Computed values

* Ge3Si5 (P-4m2), neutral H interstitial, 32-atom cell: mBEEF (remark: doubtful: the moment doesn't fit the electron count, so bands are partly filled on this k-mesh) calculated widest gap near the Fermi level 0.691 eV, calculated gap between filled and empty levels 0.000 eV
* RbUO3 (Pm-3m), Na substituting for Rb, 1 in 8: PBEsol net spin moment of the cell 8 μB, largest spin moment on one atom 0.846 μB
* ZrTa5Nb4 (P4/mmm, no. 123): LDA (remark: doubtful: it includes the strain energy of another functional's geometry) formation energy 0.06 eV/atom
* Ga2Al (P4/mmm, no. 123), point defect In_Ga, 1 in 36: r²SCAN density of states within about 0.4 eV of the Fermi level 0.359 states/eV per atom
* AuSb (Fm-3m, no. 225), point defect Ar_i (q = 0), 32-atom cell: PBEsol largest shift of a host atom 2.569 Å
* LaLu2AlO6 (Pmn21, no. 31): SevenNet-0 (machine-learned potential) (remark: without LO-TO splitting) highest zone-center phonon 647 cm-1
* NbSn3S8, point defect V_Sn (q = 0) (site 2 of 2) in a sheet, 36-atom cell: SOGGA density of states within about 0.4 eV of the Fermi level 0.307 states/eV per atom
* Sr3Au4Al2 (C2/m, no. 12), (010) face, 9.1 Å film: HISS (remark: doubtful: it includes the strain energy of another functional's geometry) surface energy 0.84 J/m2
* Nb5Si3 (Fmmm, no. 69), point defect Mg_Nb (11-fold site), 1 in 20: PET-OMat-S (machine-learned potential) substitution energy 1.57 eV
* ScTeSe4 (C2/m, no. 12): rVV10 formation energy -0.60 eV/atom
* Mg2Cd3Se3Te2 (R3m, no. 160), (11-20) face, 8.8 Å film: r²SCAN ionization potential 5.87 eV
* 1T-TiTe2, point defect Co_Ti, 1 in 9: HISS density of states within about 0.4 eV of the Fermi level 0.161 states/eV per atom